## MoO9W2 [Cmmm, No. 65], +2% uniaxial strain along [100], other dimensions held
DFT (PBE) results
remark: doubtful
energy relative to the unstrained cell: 6.421 meV/atom

## SnO2 [Cc]
HSE06@PBE results
calculated band gap: 3.69 eV
experimental value: SnO2 (P42/mnm): band gap 3.64 eV

## N3Ti2Zr [P-3m1, No. 164], on the lattice of Hf2ZrN3
DFT (PBE) results
density of states within about 0.4 eV of the Fermi level: 0.442 states/eV per atom

## Ni3Si [Pm-3m, No. 221], +3.6% biaxial strain in the (111) plane, other dimensions held
GFN1-xTB (tight binding) results
lowest optical phonon at the zone centre (negative if imaginary): -116.2 cm⁻¹

## Ba2NbO6Y [Fm-3m, No. 225]
MACE-MPA-0 (machine-learned potential) results
bulk modulus: 133 GPa

## CaMnPb2 [I4/mmm, No. 139]
DFT (PBEsol) results
remark: not the ground state
magnetic moment: 0.95 μB/atom

## NbO4V [Cmmm, No. 65]
DFT (PBE) results
volume: 11.1 Å³/atom

## Li2NbO6Ta [R3, No. 146]
revPBE results
remark: doubtful: it includes the strain energy of another functional's geometry
formation energy: -2.49 eV/atom

## SSb6Se2Te6, sheet
hybrid DFT (HSE06) results
remark: doubtful
electron affinity: 4.11 eV

## Au2LiSb2 [I4/mmm, No. 139], at 1 GPa
DFT (r2SCAN) results
calculated band gap: 0.00 eV

## AlNbO6Sr2 [P4/mmm, No. 123], -2% biaxial strain in the (100) plane
DFT (LDA) results
calculated smallest direct gap: 0.888 eV

## MgZnSn2O6 [R3], -1.5% biaxial strain in the (0001) plane
r²SCAN+D3(BJ) results
calculated smallest direct gap: 2.871 eV